| Crystal | Symmetry | System | Theory | Remark | Result |
|---|---|---|---|---|---|
| Pb5SnS5Te | P3m1 | biaxially strained by -1.5% in the (0001) plane | r2SCAN+rVV10 | - | E(ε) − E(0) 2.870 meV atom⁻¹; average in-plane normal stress (+ tensile, − compressive) -1.034 GPa |
| Hg7Se5Te2 | R3m | (0001) plane strained biaxially by +1.5%, remaining dimensions unchanged | PET-OMAD-S+D3(BJ) (machine-learned potential) | - | E(ε) − E(0) 4.515 meV atom⁻¹; average in-plane normal stress (+ tensile, − compressive) 1.590 GPa |
| zinc metasilicate (ZnSiO3) | Ibam | +1% [001] uniaxial strain | MS1 | - | E(ε) − E(0) 0.922 meV atom⁻¹; σ_uniaxial (tensile > 0) 1.900 GPa |
| cubic magnesium germanide | - | biaxially strained by +2% in the (111) plane | vdW-DF2 | - | E(ε) − E(0) 5.467 meV atom⁻¹; average in-plane normal stress (+ tensile, − compressive) 1.876 GPa |
| In3Ga3PAs5 | R3 | -0.5% uniaxial strain along [0001] | MACE-MPA-0 (machine-learned potential) | - | E(ε) − E(0) 0.217 meV atom⁻¹; σ_uniaxial (tensile > 0) -0.529 GPa |
| Ni2In | Cmcm | +1.5% uniaxial strain along [100] | PET-MAD-S 1.6 (machine-learned potential) | - | E(ε) − E(0) 0.703 meV atom⁻¹; σ_uniaxial (tensile > 0) 1.142 GPa |
| yttrium sesquicarbide (Y2C3) | I-43d | -3% [110] uniaxial strain | PET-OMat-S (machine-learned potential) | - | E(ε) − E(0) 3.841 meV atom⁻¹; σ_uniaxial (tensile > 0) -4.186 GPa |
| BiSbO2Se | Cmmm | -2.25% biaxial strain in the (001) plane | DFT-r2SCAN | - | E(ε) − E(0) 11.58 meV atom⁻¹; average in-plane normal stress (+ tensile, − compressive) -4.649 GPa |
| Cs2PdF3Br | Amm2 | biaxially strained by -2.25% in the (001) plane | DFT-PBEsol | - | E(ε) − E(0) 3.252 meV atom⁻¹; average in-plane normal stress (+ tensile, − compressive) -0.903 GPa |
| Ca4Co3Ir3Pb2 | R-3m | (0001) plane strained biaxially by +3%, remaining dimensions unchanged | SevenNet-0 (machine-learned potential) | - | E(ε) − E(0) 20.87 meV atom⁻¹; average in-plane normal stress (+ tensile, − compressive) 5.285 GPa |
| scheelite zirconium germanate | - | biaxially strained by -0.5% in the (001) plane | DFT-PBEsol | - | E(ε) − E(0) 0.872 meV atom⁻¹; average in-plane normal stress (+ tensile, − compressive) -2.362 GPa |
| Co2NiCu | P2_1/m | -3% [100] uniaxial strain | EAM (force field) | - | E(ε) − E(0) 6.244 meV atom⁻¹; σ_uniaxial (tensile > 0) -5.806 GPa |
| Ta7Mo | R-3m | +3.6% uniaxial strain along [1-100], other dimensions held | EAM (force field) | - | E(ε) − E(0) 20.44 meV atom⁻¹; σ_uniaxial (tensile > 0) 9.927 GPa |
| HfPd8 | I4/mmm | +1% [001] uniaxial strain | GFN1-xTB (tight binding) | - | E(ε) − E(0) 0.383 meV atom⁻¹; σ_uniaxial (tensile > 0) 0.736 GPa |
| CrMnPt6 | P4/mmm | +2% biaxial strain in the (110) plane, other dimensions held | DFT-PBEsol | doubtful | E(ε) − E(0) 19.74 meV atom⁻¹ |
| Hg2Mg5S4Se3 | R3m | biaxially strained by +1.5% in the (11-20) plane | DFT-r2SCAN | - | E(ε) − E(0) 2.785 meV atom⁻¹; average in-plane normal stress (+ tensile, − compressive) 1.228 GPa |